DFT results

monoclinic AlGa2PAs2 [C2, No. 5], Ga_i⁰, 48-atom simulation cell, with respect to the elemental phases by PBEsol (remark: doubtful) → formation enthalpy 2.67 eV
monoclinic Zr8CO3 [C2/m, No. 12], V_O⁰ (site 1 of 2), 36-atom simulation cell, with respect to the elemental phases by r2SCAN → formation enthalpy 5.71 eV
LaOAt, V_O⁰ in a sheet, 24-atom simulation cell, with respect to the elemental phases by PBEsol → formation enthalpy 6.64 eV
monoclinic Al3Ga3P5Sb [Cm, No. 8], Al_i⁰, 36-atom simulation cell, with respect to the elemental phases by PBEsol → formation enthalpy 2.87 eV
monoclinic ordered TiPtSe3.5Te0.5 [Pm, No. 6], Pt_Ti⁰ (site 2 of 2), 24-atom simulation cell, with respect to the elemental phases by MACE-MPA-0 (machine-learned potential) (remark: doubtful: it includes the strain energy of another functional's geometry) → formation enthalpy 2.72 eV
NaBiTi2O6 [P4mm], neutral Na vacancy, 40-atom cell, from the pure elements by vdW-DF2 → formation enthalpy 4.35 eV
Sr2PtH4 [I4/mmm], neutral H vacancy (12-fold site), 35-atom cell, from the pure elements by r2SCAN+rVV10 → formation enthalpy 0.46 eV
monoclinic Mo3N2 [C2/c, No. 15], V_Mo⁰, in the molybdenum-rich limit, using a cell of 30 atoms by SevenNet-0 (machine-learned potential) (remark: doubtful: it relaxed to a cell whose proportions differ from the given one's by over 8%) → formation enthalpy 0.30 eV
Mg6CrMnO8 [P4/mmm], neutral O interstitial, 32-atom cell, from the pure elements by PBEsol → formation enthalpy 0.64 eV
Mg3Y3IrAgCu [P3], neutral Mg-on-Y antisite, 27-atom cell, from the pure elements by r2SCAN+SOC (remark: doubtful: it includes the strain energy of another functional's geometry) → formation enthalpy 0.92 eV
monoclinic ordered PtS0.25Se1.25Te0.5 [Pm, No. 6], V_Te⁰ (site 2 of 2), 24-atom simulation cell, with respect to the elemental phases by r2SCAN+D3(BJ) → formation enthalpy 2.11 eV
MnFeSi2 [P4/mmm], neutral Fe vacancy, 32-atom cell, from the pure elements by r2SCAN (remark: doubtful: the cells may be in different spin or electronic states, so their differences needn't come from the stated change) → formation enthalpy 1.09 eV